Computed values

Ga<sub>3</sub>AlNSb<sub>3</sub> (R3m, rhombohedral) by DFT (LDA) -> density of states within about 0.2 eV of the Fermi energy 0.175 states/eV per atom
YGa<sub>3</sub> (Pm-3m, cubic), -3% equibiaxial strain in (001), other strain components zero by DFT-PBEsol -> lowest optical phonon frequency at Γ (imaginary shown as negative) 93.83 cm-1
RbUO<sub>3</sub>Cl (P2<sub>1</sub>/m, monoclinic), uniaxially strained by +3% along [100] by PET-OMat-S (machine-learned potential) -> strain energy E<sub>s</sub> 2.293 meV/atom, longitudinal stress in uniaxial tension (+) or compression (−) 1.056 GPa
Ca<sub>2</sub>CrO<sub>3</sub>Br (P4/nmm, tetragonal) by HSE06+D3(BJ) (remark: not the ground state) -> heat of formation -2.7 eV per atom
FeGa<sub>5</sub> (I4/mcm, tetragonal) by DFT-r2SCAN -> elastic modulus C<sub>13</sub> 48.90 GPa, elastic modulus C<sub>33</sub> 180.4 GPa, elastic modulus C<sub>44</sub> 31.98 GPa, largest atomic spin magnetic moment 1.778 Bohr magnetons, ν<sub>H</sub> 0.274, longitudinal wave speed c<sub>L</sub> in a polycrystal 4.505 km/s
PbMgS<sub>2</sub> (P3m1, trigonal), at 2 GPa by DFT-r2SCAN -> directionally averaged hole effective mass (harmonic mean) 0.618 m0
γ-trititanium pentoxide, uniaxially strained by -1.2% along [100] by DFT-PBEsol -> density of states within about 0.4 eV of the Fermi energy 0.688 states/eV per atom, strain energy E<sub>s</sub> 0.759 meV/atom, longitudinal stress in uniaxial tension (+) or compression (−) -1.940 GPa
Rb<sub>3</sub>ReO<sub>4</sub> (Imm2, orthorhombic), +2.4% strain along the [001] axis, no transverse cell relaxation by DFT-PBEsol -> median energy of optical excitations 6.597 eV, strain energy E<sub>s</sub> 0.892 meV/atom, longitudinal stress in uniaxial tension (+) or compression (−) 0.677 GPa